| Compound | Case | Theory | Remark | Result |
|---|---|---|---|---|
| α-cristobalite SiO₂(101) with single silanols (one OH per surface Si) at 4.9 per nm² | reaction O-GaEt2* + NH3 → O-GaEt(NH2)* + C2H6 (co-reactant's ligand exchange; following O-H* + GaEt3 → O-GaEt2* + C2H6; the grafted Ga is bonded to one O and one OH of the surface), cell cross-section 1.63 nm² parallel to the surface | transition-state theory on r2SCAN+rVV10 | this method missed its lab check on barriers | log10 of the reaction rate per free site in s⁻¹ from the gas at 1 Torr and 200 °C 0.3; log10 of the reaction rate per free site in s⁻¹ from the gas at 1 Torr and 300 °C 0.6; log10 of the reaction rate per free site in s⁻¹ from the gas at 1 Torr and 400 °C 0.8; log10(k/s⁻¹) from the adsorbed state at 100 °C -2.1; log10(k/s⁻¹) from the adsorbed state at 200 °C 0.8; log10(k/s⁻¹) from the adsorbed state at 300 °C 2.8 |
| otherwise Cl-covered Si(001) with a (2×1) reconstruction | reaction SiH2Cl2(g) → SiHCl2* + H* (dissociative adsorption) at the two atoms of one dimer (bare Si and bare Si), cell cross-section 2.36 nm² parallel to the surface | transition-state theory on HSE06-D3(BJ)//r2SCAN+rVV10 with a ωB97M-V cluster correction | r2SCAN+rVV10 missed its lab check on barriers | log10 of the reaction rate per free site in s⁻¹ from the gas at 1 Torr and 400 °C 2.3; log10 of the reaction rate per free site in s⁻¹ from the gas at 1 Torr and 600 °C 2.1; log10 of the reaction rate per free site in s⁻¹ from the gas at 1 Torr and 800 °C 2.0; log10 of the reaction rate per free site in s⁻¹ from the gas at 1 Torr and 1000 °C 1.9; log10(k/s⁻¹) from the adsorbed state at 400 °C 8.2; log10(k/s⁻¹) from the adsorbed state at 600 °C 9.1 |
| H-terminated 4H-SiC(0001̄) | reaction SiCl2(g) + H* → SiHCl2* (insertion in a surface bond) at a surface C atom, cell cross-section 0.98 nm² parallel to the surface | transition-state theory on rev-vdW-DF2//r2SCAN+rVV10 | not checked against measurements | log10 of the reaction rate per free site in s⁻¹ from the gas at 1 Torr and 1100 °C -3.3; log10 of the reaction rate per free site in s⁻¹ from the gas at 1 Torr and 1350 °C -2.3; log10 of the reaction rate per free site in s⁻¹ from the gas at 1 Torr and 1600 °C -1.6; log10(k/s⁻¹) from the adsorbed state at 1100 °C 5.7 |
| InF₃ (011̄2) surface | ligand transfer F* + BCl3 → Cl* + BFCl2, which hands Cl to a top In atom (originally bonded to 6 F; already with 1 Cl in place of as many F), simulation cell with a 1.17 nm² cross-section parallel to the surface | transition-state theory on RPBE//r2SCAN+rVV10 | r2SCAN+rVV10 missed its lab check on barriers | log10 of the reaction rate per free site (s⁻¹) from the gas at 1 Torr and 250 °C -9.4; log10 of the reaction rate per free site (s⁻¹) from the gas at 1 Torr and 350 °C -7.7; log10(k/s⁻¹) from the adsorbed state at 150 °C -2.3; log10(k/s⁻¹) from the adsorbed state at 250 °C 0.6; log10(k/s⁻¹) from the adsorbed state at 350 °C 2.5 |
| a-Al₂O₃ with a surface fluorine concentration of 7.2 at./nm² | etch step *AlF2 + HF(g) → *AlF2-F + H (on 1 O) (HF splitting its H-F bond), site whose aluminum atom initially binds F, F, O and O at 1.65, 1.72, 1.79 and 1.82 Å respectively, in-plane cell area 1.11 nm² | transition-state theory on r2SCAN+rVV10 | not checked against measurements; a higher saddle may lie on the way; a lower path may exist; one patch of a glass that a learned potential made; one site of one small amorphous model; the surface is metastable, as it has a lower form | log10 of the reaction rate per free site in s⁻¹ from the gas phase at 1 Torr and 250 °C 3.3; log10 of the reaction rate per free site in s⁻¹ from the gas phase at 1 Torr and 600 °C 2.9; log10(k/s⁻¹) for barrier crossing from the adsorbed state at 25 °C -2.3; log10(k/s⁻¹) for barrier crossing from the adsorbed state at 250 °C 4.1; log10(k/s⁻¹) for barrier crossing from the adsorbed state at 600 °C 7.6 |
| β-Si3N4(0001) with 6.0 NH2 and 6.0 NH per nm² | reaction N-H* + Si2Cl6 → N-Si(SiCl3)Cl2* + HCl (first ligand exchange; SiCl3 = trichlorosilyl), 1.50 nm² cell | transition-state theory on RPBE//r2SCAN+rVV10 | r2SCAN+rVV10 missed its lab check on barriers | log10 of the reaction rate per free site in s⁻¹ from the gas at 1 Torr and 100 °C -20.8; log10 of the reaction rate per free site in s⁻¹ from the gas at 1 Torr and 200 °C -16.6; log10 of the reaction rate per free site in s⁻¹ from the gas at 1 Torr and 300 °C -13.8; log10 of the reaction rate per free site in s⁻¹ from the gas at 1 Torr and 400 °C -11.9 |
| clean a-HfO₂ | etch step *HfBr + HBr(g) → *HfBr-Br + H (on 1 O) (HBr splitting its H-Br bond; once the site has reacted with 1 HBr), simulation cell with a 1.19 nm² cross-section parallel to the surface | transition-state theory on rev-vdW-DF2//r2SCAN+rVV10 | not checked against measurements; a barrierless path may exist; a lower path may exist; one patch of a glass that a learned potential made | log10 of the reaction rate per free site (s⁻¹) from the gas at 1 Torr and 25 °C -1.9; log10 of the reaction rate per free site (s⁻¹) from the gas at 1 Torr and 250 °C -0.5; log10 of the reaction rate per free site (s⁻¹) from the gas at 1 Torr and 600 °C 0.4; log10(k/s⁻¹) from the adsorbed state at 25 °C -1.4; log10(k/s⁻¹) from the adsorbed state at 250 °C 4.2; log10(k/s⁻¹) from the adsorbed state at 600 °C 7.1 |
| pristine (110) facet of InP | reaction Si2H6(g) → SiH3* + SiH3* (dissociative adsorption; SiH3 goes to the In atom and SiH3 to the P atom) at two top atoms that surface each other across a trough (bare In and bare P), calculated in a cell of 1.47 square nanometers | transition-state theory on r2SCAN+rVV10 | this method missed its lab check on barriers | log10 of the reaction rate per free site (s⁻¹) from the gas phase at 1 Torr and 400 °C -0.8; log10 of the reaction rate per free site (s⁻¹) from the gas phase at 1 Torr and 550 °C -0.3; log10 of the reaction rate per free site (s⁻¹) from the gas phase at 1 Torr and 700 °C 0.0; log10(k/s⁻¹) from the adsorbed state at 400 °C 5.1; log10(k/s⁻¹) from the adsorbed state at 550 °C 6.3; log10(k/s⁻¹) from the adsorbed state at 700 °C 7.1 |
| β2(2×4) GaAs (001) slab with an otherwise bare surface | reaction H2(g) + CH3* → H* + CH4(g) (exchange with a surface group; the molecule's H atom bonds to the surface group's C atom, and the rest of the molecule stays on the surface) at a surface Ga atom at the trench's edge, adjacent As-H group, surface supercell of 2.55 nm² | transition-state theory on rev-vdW-DF2//r2SCAN+rVV10 | not checked against measurements | log10 of the reaction rate per free site in s⁻¹ from the gas at 1 Torr and 400 °C -12.4; log10 of the reaction rate per free site in s⁻¹ from the gas at 1 Torr and 550 °C -9.4; log10 of the reaction rate per free site in s⁻¹ from the gas at 1 Torr and 700 °C -7.3 |
| Ge(111) surface with Cl termination | reaction GeH2(g) + Cl* → GeH2Cl* (insertion in a surface bond) at a surface Ge atom, cell cross-section 1.25 nm² parallel to the surface | transition-state theory on HSE06-D3(BJ)//r2SCAN+rVV10 | not checked against measurements; other bonds change too; the saddle may be that of another motion | log10 of the reaction rate per free site in s⁻¹ from the gas at 1 Torr and 500 °C 4.3; log10(k/s⁻¹) from the adsorbed state at 300 °C 9.5; log10(k/s⁻¹) from the adsorbed state at 400 °C 9.9; log10(k/s⁻¹) from the adsorbed state at 500 °C 10.3 |
| Si₀.₅Ge₀.₅(100) 2×1 with a single Cl bonded to each dimer atom | etch step (*Si)2GeCl2 + HCl(g) → (*Si)GeCl3 + *SiH (HCl breaking the Ge-Si back bond; once the site has reacted with 1 Cl2), 1.22 nm² cell, Ge site starting with 2.14 and 2.24 Å bonds to Cl and 2.37 and 2.46 Å bonds to Si | transition-state theory on rev-vdW-DF2//r2SCAN+rVV10 | r2SCAN+rVV10 missed its lab check on barriers; includes the strain of a crowded layer; one random arrangement of the alloy | log10 of the reaction rate per free site (s⁻¹) from the gas at 1 Torr and 25 °C -15.9; log10 of the reaction rate per free site (s⁻¹) from the gas at 1 Torr and 250 °C -7.6; log10 of the reaction rate per free site (s⁻¹) from the gas at 1 Torr and 600 °C -3.1; log10(k/s⁻¹) from the adsorbed state at 25 °C -9.6; log10(k/s⁻¹) from the adsorbed state at 250 °C -0.4 |
| Si(001)-2x1:Cl containing one P atom in the subsurface position right below the reaction site | reaction H2(g) + Cl* → H* + HCl(g) (exchange with a surface group; the two bonds swap partners) at a surface Si atom, cell cross-section 2.36 nm² parallel to the surface | transition-state theory on rev-vdW-DF2//r2SCAN+rVV10 | not checked against measurements | log10 of the reaction rate per free site in s⁻¹ from the gas at 1 Torr and 400 °C -10.1; log10 of the reaction rate per free site in s⁻¹ from the gas at 1 Torr and 600 °C -6.8; log10 of the reaction rate per free site in s⁻¹ from the gas at 1 Torr and 800 °C -4.7; log10 of the reaction rate per free site in s⁻¹ from the gas at 1 Torr and 1000 °C -3.3 |
| Co (0001) surface, no adsorbates | etch step CH3F(g) → CH3 (on 3 Co) + F (on 3 Co) (CH3F breaking its C-F bond), simulation cell with a 0.84 nm² cross-section parallel to the surface | transition-state theory on rev-vdW-DF2//r2SCAN+rVV10 | not checked against measurements | log10 of the reaction rate per free site (s⁻¹) from the gas at 1 Torr and 25 °C -9.7; log10 of the reaction rate per free site (s⁻¹) from the gas at 1 Torr and 250 °C -3.8; log10 of the reaction rate per free site (s⁻¹) from the gas at 1 Torr and 600 °C -0.4; log10(k/s⁻¹) from the adsorbed state at 25 °C -2.7; log10(k/s⁻¹) from the adsorbed state at 250 °C 4.2 |
| fluorinated β-Ga₂O₃ (010) surface with an F coverage of 11.6 nm⁻² | ligand transfer F* + SiHCl(CH3)2 → Cl* + SiHF(CH3)2, which hands Cl to a top Ga atom (originally bonded to 3 F and 2 O), simulation cell with a 1.37 nm² cross-section parallel to the surface | transition-state theory on rev-vdW-DF2//r2SCAN+rVV10 | r2SCAN+rVV10 missed its lab check on barriers; the surface is metastable, as it has a lower form | log10 of the reaction rate per free site (s⁻¹) from the gas at 1 Torr and 150 °C 1.9; log10 of the reaction rate per free site (s⁻¹) from the gas at 1 Torr and 250 °C 1.4; log10 of the reaction rate per free site (s⁻¹) from the gas at 1 Torr and 350 °C 1.1; log10(k/s⁻¹) from the adsorbed state at 150 °C 4.3; log10(k/s⁻¹) from the adsorbed state at 250 °C 5.7; log10(k/s⁻¹) from the adsorbed state at 350 °C 6.6 |
| clean Ge(001)-2×1 | reaction AsH3(g) → AsH2* + H* (dissociative adsorption; AsH2 goes to the Ga atom and H to the Ge atom) at the two atoms of one dimer (bare Ge and bare Ga), 2.56 nm² cell | transition-state theory on RPBE//r2SCAN+rVV10 | r2SCAN+rVV10 missed its lab check on barriers; a higher saddle may lie on the way | log10 of the reaction rate per free site in s⁻¹ from the gas at 1 Torr and 300 °C -0.6; log10 of the reaction rate per free site in s⁻¹ from the gas at 1 Torr and 400 °C -0.1; log10 of the reaction rate per free site in s⁻¹ from the gas at 1 Torr and 500 °C 0.4 |
| otherwise bare GaN(101̄0) surface under −3.0% biaxial strain | reaction NH3(g) + CH3* → NH2* + CH4(g) (exchange with a surface group; the molecule's H atom bonds to the surface group's C atom, and the rest of the molecule stays on the surface) at a surface Ga atom, adjacent N-H group, surface supercell of 1.24 nm² | transition-state theory on HSE06-D3(BJ)//r2SCAN+rVV10 | not checked against measurements | log10 of the reaction rate per free site in s⁻¹ from the gas at 1 Torr and 700 °C 2.5; log10 of the reaction rate per free site in s⁻¹ from the gas at 1 Torr and 900 °C 2.5; log10 of the reaction rate per free site in s⁻¹ from the gas at 1 Torr and 1100 °C 2.5; log10(k/s⁻¹) from the adsorbed state at 700 °C 5.0; log10(k/s⁻¹) from the adsorbed state at 900 °C 6.4; log10(k/s⁻¹) from the adsorbed state at 1100 °C 7.4 |
| bare InAs(110) | etch step HBr(g) → Br (on 1 In) + H (on 1 As) (HBr splitting its H-Br bond, starting over In and As), 1.57 nm² cell | transition-state theory on r2SCAN+rVV10 | not checked against measurements | log10 of the reaction rate per free site (s⁻¹) from the gas at 1 Torr and 600 °C 4.2; log10(k/s⁻¹) from the adsorbed state at 25 °C 10.1; log10(k/s⁻¹) from the adsorbed state at 250 °C 10.7; log10(k/s⁻¹) from the adsorbed state at 600 °C 11.1 |
| otherwise uncovered (112̄0) surface of AlN | reaction NH3(g) + H* → NH2* + H2(g) (exchange with a surface group; the molecule's H atom bonds to the surface group's H atom, and the rest of the molecule stays on the surface) at a surface Al atom, cell cross-section 1.07 nm² parallel to the surface | transition-state theory on ωB97M-V//r2SCAN+rVV10 | not checked against measurements; a higher saddle may lie on the way; the barrier may be largely the molecule's release from another site | log10 of the reaction rate per free site in s⁻¹ from the gas at 1 Torr and 1100 °C 2.9; log10 of the reaction rate per free site in s⁻¹ from the gas at 1 Torr and 1350 °C 2.9; log10 of the reaction rate per free site in s⁻¹ from the gas at 1 Torr and 1600 °C 2.9; log10(k/s⁻¹) from the adsorbed state at 1100 °C 6.5; log10(k/s⁻¹) from the adsorbed state at 1350 °C 7.6; log10(k/s⁻¹) from the adsorbed state at 1600 °C 8.3 |